Q: What does optB86b-vdW give for InSn2 (No. 12)?
A: The N(E) within ~0.2 eV of E_F is 0.531 states/eV per atom and the ⟨v_F⟩ is 10.71 10⁵ m/s.

Q: What does r²SCAN give for Ag2Ru5 (I4/mmm)?
A: The stiffness matrix element C33 is 280.6 GPa, the stiffness matrix element C44 is 97.40 GPa, the ν_H is 0.290, the polycrystalline longitudinal sound velocity is 5.476 km/s, the polycrystalline shear wave velocity is 2.978 km/s and the θ_D from the mean sound velocity is 404.9 K.

Q: What does GGA-PBEsol give for PdCo2Sn4 (No. 166)?
A: The N(E) within ~0.2 eV of E_F is 0.589 states/eV per atom, the polycrystalline shear modulus in the Voigt-Reuss-Hill approximation is 50.76 GPa, the modulus of elasticity (Hill average) is 133.6 GPa, the stiffness matrix element C11 is 169.9 GPa, the stiffness matrix element C12 is 99.81 GPa and the stiffness matrix element C13 is 90.35 GPa.

Q: What does r²SCAN give for TiNb7 (No. 123) (remark: without LO-TO splitting)?
A: The highest Γ-point phonon frequency is 221 cm-1.

Q: What does HSE06 give for Al2PAs (P3m1) (+1.2% biaxial strain in the (0001) plane)?
A: The theoretical direct band gap is 2.542 eV, the strain energy per atom is 3.534 meV/atom and the mean in-plane stress (negative in compression) is 2.180 GPa.

Task: estimate the r2SCAN+rVV10 result for Y3GaAlN5 (No. 107) (remark: doubtful: it includes the strain energy of another functional's geometry).
Answer: formation energy from the elements -1.33 eV per atom

Q: What does MACE-MPA-0 (machine-learned potential) give for TiNi5 (No. 65) ([001] axis strained uniaxially by -2%)?
A: The strain energy per atom is 2.016 meV/atom and the σ (uniaxial, tension positive) is -2.771 GPa.

Task: estimate the r²SCAN result for Mg2STe (R3m) (+3% shear strain between [1-100] and [0001]) (remark: without LO-TO splitting).
Answer: highest Γ-point phonon frequency 373 cm-1

Task: estimate the HSE06 result for Pt2CoAl3 (No. 123) ([110] axis strained uniaxially by -0.75%) (remark: without LO-TO splitting).
Answer: highest Γ-point phonon frequency 390 cm-1

Q: What does GGA-PBEsol give for indium(I) selenide (No. 164)?
A: The wavenumber of the lowest-lying optical phonon at the Brillouin zone centre (negative if imaginary) is 84.61 cm-1.

Task: estimate the GFN1-xTB (tight binding) result for Al2GaAs3 (No. 146).
Answer: polycrystalline shear modulus in the Voigt-Reuss-Hill approximation 29.09 GPa, modulus of elasticity (Hill average) 75.66 GPa, stiffness matrix element C11 105.0 GPa, stiffness matrix element C12 48.12 GPa, stiffness matrix element C13 33.67 GPa and stiffness matrix element C33 128.5 GPa

Task: estimate the WC result for ordered Ti0.25Hf0.75 (No. 123).
Answer: N(E) within ~0.2 eV of E_F 1.700 states/eV per atom and ⟨v_F⟩ 3.094 10⁵ m/s

Q: What does r²SCAN give for RbAlGeBr6 (P312) (remark: doubtful: two programs disagree under PBEsol)?
A: The hole effective mass (harmonic mean over directions) is 3.606 m0.

Task: estimate the LAK result for LaIrSiP (No. 129).
Answer: mean atomic volume 20.6 Å³ per atom

Task: estimate the r²SCAN result for Pb4Cd2Se3S3 (No. 5).
Answer: ρ_calc 7.405 g/cm³, average nearest-neighbor distance 2.852 angstrom, a 7.286 angstrom, unit-cell edge length b 12.54 angstrom, lattice parameter c 7.285 angstrom and β (conventional cell) 110.8 degrees

Q: What does HSE06+D3(BJ) give for HfZr3Se6Te2 (No. 156)?
A: The formation energy from the elements is -1.41 eV per atom.